First-principles data

PW91 predicts that HfZrPtP (space group P2₁/m) (on the lattice of HfZrNiP) has a density of states within about 0.2 eV of the Fermi energy of 0.453 states/eV per atom.

r²SCAN gives Fe₇Co (space group Im3̄m) (-1% biaxial strain in the (001) plane) a calculated band gap Eg of 0.00 eV.

GGA-PBE gives TiWO₅ (space group Pmn2₁) a volume per atom of 13.5 A^3/atom.

GGA-PBEsol predicts that Si3P4 (space group P63/m) has a volume per atom of 21.2 A^3/atom.

GGA-PBE gives In₄AsN₃ (space group P4̄3m) an empirical Vickers hardness estimate of 5.662 GPa, a longitudinal wave velocity of the polycrystalline aggregate of 4.750 km/s, a speed of sound (shear waves, polycrystal) of 2.439 km/s and a Debye temperature from elastic constants of 304.9 K.

GFN1-xTB (tight binding) predicts that CoNi₃GeSi₃ (space group Pm) (remark: doubtful: it relaxed to a cell whose proportions differ from the given one's by over 8%) has a bulk elastic modulus of 107 GPa.

PET-MAD-S 1.6 (machine-learned potential) gives In₅PAs₂Sb₂ (space group R3m) (remark: without LO-TO splitting) a highest-frequency Γ mode without LO–TO splitting of 310 cm-1.

HSE06 predicts that a 2D sheet of Sb₂Se₂Te has a calculated band gap Eg of 1.11 eV.

GGA-PBE predicts that RbAu3Se2 (space group P-3m1) has a lowest ω_opt(Γ) (< 0 if imaginary) of 25.49 cm-1, a relative permittivity εr (electronic contribution, averaged over directions) of 5.659, a polarization-averaged long-wavelength refractive index of 2.379 and an optical birefringence (extraordinary minus ordinary) of -0.440.

GGA-PBEsol gives Heusler MnNi₂Ge (at 10 GPa) a net spin moment of 0.91 Bohr magnetons per atom.

GGA-PBEsol predicts that Fe₃NiB₂ (space group Cmcm) (+2% biaxial strain in the (001) plane, other dimensions held) has a density of states within about 0.4 eV of the Fermi energy of 0.798 states/eV per atom, a spin polarisation in the vicinity of the Fermi level of -18.57 %, a highest spin moment of any atom of 1.937 μ_B, an E_strain of 12.70 meV per atom and an average in-plane stress (σxx + σyy)/2 (tensile > 0) of 11.29 GPa.

r²SCAN gives Pb₃ZrTi₂O₉ (space group Pmm2) (+2% biaxial strain in the (001) plane) a cell parameter a of 4.059 Å, a b lattice parameter of 12.07 Å, a c-axis length of 4.181 Å, a ρ of 7.723 g/cm^3, a mean distance to the closest neighbouring atom of 2.036 Å and a minimum distance from Ti to its nearest neighbors of 1.766 Å.

GGA-PBE gives LaNbSe₄ (space group I4₁/a) a volume per atom of 28.9 A^3/atom.

GGA-PBE gives AlIn (space group Pm-3m) a volume per atom of 22.5 A^3/atom.

PET-OMat-S (machine-learned potential) predicts that Sc₂InYN₄ (space group Cmmm) has a volume per atom of 12.7 A^3/atom.

Tersoff (force field) gives 3C-carborundum (space group F4̄3m) (+1% biaxial strain in the (111) plane) a lowest ω_opt(Γ) (< 0 if imaginary) of 961.1 cm-1.

rev-vdW-DF2 predicts that GeMoCSn (space group R3m) has a ρ of 6.838 g/cm^3, a mean distance to the closest neighbouring atom of 2.237 Å, a cell parameter a of 3.128 Å, a c-axis length of 25.73 Å and a mean Mo-site bond distance (CN = 3) of 2.023 Å.

PET-MAD-S 1.6 (machine-learned potential) predicts that TiMo₂Si₆ (space group C222) (+1.5% shear strain between [010] and [001]) has an E_strain of 1.233 meV per atom and a tangential stress of 2.013 GPa.

GGA-PBEsol gives ordered W₀.₅Mo₀.₅N (space group Cc) a volume per atom of 9.9 A^3/atom.

In the lab, unstrained TiO2 (rutile, P42/mnm) shows a smallest direct gap of 3.2 eV. B3LYP gives titania (space group P4₂/mnm) (on the lattice of SnO2) a calculated Eg (direct) of 3.215 eV.

GGA-PBE predicts that ordered InAs₀.₄Sb₀.₆ (space group R3m) has a formation energy of -0.15 eV/atom.

rev-vdW-DF2 gives a 2D sheet of V₃SSe₂Te₃ a formation energy of -0.53 eV/atom.

MACE-MPA-0 (machine-learned potential) predicts that GaPb₃ (space group P6₃/mmc) (+3% biaxial strain in the (0001) plane, other dimensions held) has an E_strain of 12.52 meV per atom and an average in-plane stress (σxx + σyy)/2 (tensile > 0) of 2.122 GPa.

HSE06@PBE predicts that CsGaS2-mC16 (space group C2/c) (+1.2% biaxial strain in the (001) plane) has a calculated Eg (direct) of 3.997 eV.

GGA-PBE gives GeSi₂N₄ (space group Imma) (+1.6% biaxial strain in the (001) plane) a calculated Eg (direct) of 1.806 eV.

GGA-PBEsol gives HfTiN2 (space group C2/m) a formation energy of -1.94 eV/atom.

HSE06@PBE predicts that Hf3ZrO8 (space group P-42m) (+1% biaxial strain in the (001) plane) has a calculated Eg (direct) of 6.309 eV.

LDA predicts that In₄PAsSb₂ (space group Aem2) has a volume per atom of 29.7 A^3/atom.

PBE+D3(BJ) gives W₃MoS₄Se₄ (space group Pm) (-1.5% uniaxial strain along [010]) a cell parameter a of 5.579 Å, a b lattice parameter of 3.167 Å, a c-axis length of 12.52 Å, a ρ of 8.192 g/cm^3, a mean distance to the closest neighbouring atom of 2.442 Å and a minimum distance from Se to its nearest neighbors of 2.518 Å.

TASK predicts that PtSO (space group R3m) (on the lattice of NiSO) has a calculated band gap Eg of 0.93 eV.

SevenNet-0 (machine-learned potential) gives MnFeAlSb (space group P2₁) (-3% uniaxial strain along [001]) an E_strain of 4.747 meV per atom and a uniaxial stress (tension positive) of -3.511 GPa.

GGA-PBEsol gives PdPt3 (space group R-3m) a ρ of 19.31 g/cm^3, a mean distance to the closest neighbouring atom of 2.749 Å, a cell parameter a of 2.758 Å, a c-axis length of 27.09 Å and a mean Pt-site bond distance (CN = 12) of 2.763 Å.